Q: What does HSE06 give for CsLiN₆ [#122]?
A: The computed energy gap is 5.8 eV.

Q: What does r2SCAN, of the electrons alone, at long wavelengths give for Hf₃TiO₈ (hafnium titanium oxide) [#121]?
A: The refractive index is 2.235 and the double refraction is 0.130.